DFT results

Formula, Space group, System, Method, Remark, Ionization potential [eV], experimental value
SrBiO2I, Cmcm, "(100) surface, 8.8 Å film", DFT-PBE, -, 5.43, -
Hf2ZrS5Te, Cm, "atomically thin sheet, 1-layer-thick film", PBE+D3(BJ), doubtful, 5.11, -
Ba3P4, Fdd2, "(010) surface, 13.8 Å film", HSE06@PBE, -, 3.11, -
(100)-oriented NaZnAs surface, P4/nmm, d_slab = 8.2 Å, DFT-PBEsol, -, 3.54, -
(11-20)-oriented wurtzite MgO surface, P63mc, d_slab = 6.6 Å, DFT-PBEsol, -, 5.70, MgO (Fm-3m): ionisation energy 9.1 eV (UPS)
(100)-oriented PbBr2 surface, P42/mnm, d_slab = 17.6 Å, DFT-PBEsol, -, 6.54, -
ZnS, -, "thin film exposing the (10-10) face, ca. 13 Å thick, outermost sulfur exchanged for selenium", DFT-r2SCAN, -, 5.82, -
(100)-oriented t-ZrO2 surface, -, d_slab = 5.4 Å, DFT-r2SCAN, -, 4.98, -
CdCl2, R-3m, "atomically thin sheet, 1-layer-thick film", DFT (LDA), -, 8.13, -
Al4PAs2Sb, R3m, "(11-20) surface, 4.1 Å film", revTPSS, -, 5.65, -
Sb2Te3, R-3m, "sheet, 3 layers", r2SCAN+rVV10, -, 4.60, -
(10-10)-oriented Mg3Cd3S3Te2Se surface, P31m, d_slab = 6.5 Å, DFT-PBE, -, 5.93, -